First-principles data

Within PET-MAD-S 1.6 (machine-learned potential), Cs4Mg2Pb2As3P (Fmm2) is found to have a formation energy per atom of -0.5 eV per atom.

Within optB88-vdW, Ag3Ti (No. 194) (+2% biaxial strain in the (0001) plane) is found to have a computed bandgap energy of 0.0 eV.